Calculated properties

Crystal, System, Method, Remark, Result
RuGa/AlGaN2(0001) interface, -, r²SCAN, -, interface energy per unit area 1.88 J m-2
tetragonal Ba2Nb5O9(001)/orthorhombic InPO4(112) interface, -, r2SCAN+rVV10, this method failed a lab check: work of separation, work per unit area to separate the interface into two free surfaces 1.63 J m-2
WSi2(110)/Si(001) interface with B substituted for Si, 1.12×10¹⁴ per cm², r²SCAN, an idealized interface; this method failed its lab check, "energy with respect to the main interfacial site when replacing Si in the silicon interior 1.14 eV; energy change on moving the dopant from the main interface site to the Si lattice site in the seventh atomic layer on the Si side 1.03 eV; energy for Si-site substitution in the third atomic layer of Si with respect to the main interfacial site 0.60 eV; E_rel (substitutional, Si atomic layer 2, main interface site = 0) 0.73 eV; ΔE vs. main interface site (Si site, atomic layer 1 of Si) 0.00 eV; ΔE(X_Si, interface) vs. main interface site 0.71 eV"
Ta3Au/Ge(111) interface, -, r2SCAN with HSE06 band edges, this method failed its lab check, φ_Bn 0.57 eV; φ_Bp 0.08 eV
In0.75Ga0.25P/In0.0625Al0.9375As0.25P0.75 on GaAs(110), -, HSE06 + spin-orbit coupling, -, E_c(In0.0625Al0.9375As0.25P0.75) - E_c(In0.75Ga0.25P) -0.028 eV; E_v(In0.75Ga0.25P) - E_v(In0.0625Al0.9375As0.25P0.75) 0.426 eV; calculated bandgap of In0.75Ga0.25P 1.621 eV; calculated bandgap of In0.0625Al0.9375As0.25P0.75 2.019 eV
Cd(0001) in contact with X1 oxyorthosilicate-type La2SiO5(100), -, r2SCAN+rVV10 with HSE06 band edges, -, φ_Bn 2.53 eV
orthorhombic BiVO4(010)/rhombohedral CaCN2(01-12) interface, -, r2SCAN+rVV10, -, work per unit area to separate the interface into two free surfaces 0.76 J m-2; shortest interatomic distance across the interface 2.34 Å; interface dipole Δ 0.78 eV
hexagonal Tl(10-11)/monoclinic LaVO4(010) interface, -, r2SCAN+rVV10, -, shortest interatomic distance across the interface 2.79 Å; interface dipole Δ -0.17 eV
GaN channel with an a-Y0.8Sc0.2O1.09N0.27 dielectric, -, dielectric-dependent PBE0, a learned potential made the glass, "calculated E_g,ins 4.002 eV"
orthorhombic LaAsTe(101) on a tetragonal Cu2CdGeTe4(001) substrate, -, r2SCAN+rVV10 with HSE06 band edges, -, E_v(LaAsTe) - E_v(Cu2CdGeTe4) 0.08 eV; E_c(LaAsTe) - E_c(Cu2CdGeTe4) 0.01 eV
P-6m2 ZrTe(10-11) on P21/m NbSe3(10-1), -, r2SCAN+rVV10, -, work per unit area to separate the interface into two free surfaces 1.41 J m-2; shortest interatomic distance across the interface 2.60 Å; work function difference (ZrTe minus NbSe3) -1.56 eV
ScAu/c-BN(110) interface, -, r²SCAN, -, interface energy per unit area 2.34 J m-2
Cr(110) in contact with rutile-type ZnF2(110), -, r2SCAN+rVV10 with HSE06 band edges, -, φ_Bn 1.41 eV
tetragonal Cu2CdGeTe4(103)/rhombohedral MoS2(0001) interface, -, r2SCAN+rVV10, -, work per unit area to separate the interface into two free surfaces 0.25 J m-2; shortest interatomic distance across the interface 2.28 Å; interface dipole Δ 0.07 eV
Hf2Au on Si(110), -, r²SCAN, -, interface energy per unit area 0.58 J m-2
R-3m KPrO2(10-14) on P2/c Lu2WO6(001), -, r2SCAN+rVV10, -, work per unit area to separate the interface into two free surfaces 1.68 J m-2; shortest interatomic distance across the interface 1.88 Å; interface dipole Δ -2.43 eV